Calculated properties

r2SCAN+D4 gives Li7I8 (space group Cm) a lowest optical vibration at Γ of 11 cm⁻¹, a highest vibration at Γ, with the longitudinal shift of 409 cm⁻¹ and a least principal static permittivity of 10.71. r2SCAN+D4 gives Sb4As2Te3 (space group P-3m1) a lowest optical vibration at Γ of -68 cm⁻¹ and a highest vibration at Γ, without the longitudinal shift of 176 cm⁻¹. r2SCAN+rVV10 predicts that BeGaAsTe (space group #156) has a lowest optical vibration at Γ of 62 cm⁻¹, a highest vibration at Γ, with the longitudinal shift of 539 cm⁻¹ and a largest principal static permittivity of 10.9. r2SCAN+rVV10 gives V2Mo2O11 (space group Imm2) a lowest optical vibration at Γ of 58 cm⁻¹ and a highest vibration at Γ, with the longitudinal shift of 1059 cm⁻¹.